formula & case & method & remark & result \\
\hline
SiBr(CH$_3$)$_2$ adsorbed on the Mo(110) surface & - & rev-vdW-DF2 & some starts fell apart, so it may be short-lived & net Bader charge on the adsorbate -0.53 e; work function change on adsorption (one adsorbate per 1.12 nm²) -0.18 eV; highest harmonic wavenumber of the adsorbate 3013 cm-1 \\
Ru(C2H5)Cp(CO) adsorbed on Ru(10-15) & - & rev-vdW-DF2 & - & net Bader charge on the adsorbate -0.75 e; work function change on adsorption (one adsorbate per 1.69 nm²) -0.41 eV; highest harmonic wavenumber of the adsorbate 3102 cm-1 \\
GeEt4 adsorbed on α-cristobalite SiO2(101) with 4.9 single silanols per nm² & associative (non-dissociative) adsorption at 0.61 nm⁻² & r2SCAN+rVV10 & - & net Bader charge on the adsorbate 0.02 e; vacuum level shift on adsorption -0.21 eV \\